According to optB88-vdW, AuIr2Lu2Mg3Y in Amm2 (remark: doubtful: it includes the strain energy of another functional's geometry) has an energy relative to the composition-weighted average of Mg3Y3Ir2Au and Mg3Lu3Ir2Au in their P-62m forms of 0.232 meV per atom.